First-principles data

| compound | symmetry | system | method | remark | result |
|---|---|---|---|---|---|
| wurtzite AlN | - | N_i-Zr_Al pair, charge -1, spin 1/2, about C1 symmetry, nucleus: Al with 5 N at 1.93 to 2.01 Å, 3.76 Å from the atom with the most spin | r²SCAN on HSE06 geometries | this charge is never the stable one | ²⁷Al quadrupolar coupling constant 1.96 MHz; Voronoi atomic spin population ρ 0.017 electrons |
| α-Al2O3 | R-3c | Os on Al's site, charge 0, spin 1/2, about C3 symmetry, nucleus: Al with 6 O at 1.85 to 1.97 Å, 2.81 Å from the atom with the most spin, mean of 3 alike | HSE | - | ²⁷Al quadrupolar coupling constant -1.79 MHz; quadrupolar asymmetry parameter η_Q 0.42; Voronoi atomic spin population ρ 0.001 electrons |